{"formula": "o-HfO₂", "sg": "Pca2₁", "case": "substitutional magnesium on the hafnium site, net spin 0 μB at charge 0 and 1 μB at charge -1", "xc": "HSE06 hybrid DFT", "remark": "one charge is never the lowest (negative U); such energies were too low in their lab check", "vertical emission energy for radiative electron capture at charge state 0 [eV]": 0.14, "vertical photoionization energy for hole emission from charge state 0 [eV]": 5.95}
{"formula": "4H-SiC", "case": "germanium-vacancy pair (Ge_{Si}–V_{Si}), on the quasi-cubic site of Si and the quasi-cubic site of Si, net spin 2 μB at charge -2 and 1 μB at charge -3", "xc": "DD-r2SCAN", "remark": "the spin is unsure; the pair isn't bound at some charges; such values missed their lab check", "vertical emission energy for radiative electron capture at charge state -2 [eV]": 0.26, "vertical optical ionization energy, electron to the conduction band, initial charge state -3 [eV]": 1.00, "Eem^vert (h⁺ capture, initial q = -3) [eV]": 2.51, "vertical photoionization energy for hole emission from charge state -2 [eV]": 3.24}
{"formula": "monoclinic ZrO₂", "case": "substitutional carbon on the oxygen site, on the O site with 3 Zr neighbours at a mean 2.09 Å, net spin 1 μB at charge +5 and 0 μB at charge +4, in a metastable form at charge +4", "xc": "r2SCAN meta-GGA", "remark": "it has rearranged away from the named sites; one charge is never the lowest (negative U); the host also self-traps holes; such energies were too low in their lab check", "Eem^vert (h⁺ capture, initial q = +4) [eV]": 0.27, "vertical photoionization energy for hole emission from charge state +5 [eV]": 3.38}